{"formula": "YCrF6", "sg": "Fm-3m", "xc": "PBEsol+DMFT", "largest lasting moment of a d shell in the paramagnet [μB]": 2.932, "largest instantaneous moment of a d shell [μB]": 3.015}
{"formula": "T′-phase lanthanum copper oxide", "case": "ε_biax = -1% in the (001) plane", "xc": "PBEsol+DMFT", "largest lasting moment of a d shell in the paramagnet [μB]": 0.166, "largest instantaneous moment of a d shell [μB]": 0.744, "mass enhancement of the quasiparticles": 1.546}
{"formula": "ZrTiN2", "sg": "P-6m2", "xc": "PBEsol+DMFT", "largest lasting moment of a d shell in the paramagnet [μB]": 0.056, "largest instantaneous moment of a d shell [μB]": 1.392, "mass enhancement of the quasiparticles": 1.080}
{"formula": "SnTiS2Se2", "sg": "P3m1", "xc": "PBEsol+DMFT", "largest lasting moment of a d shell in the paramagnet [μB]": 0.045, "largest instantaneous moment of a d shell [μB]": 1.436}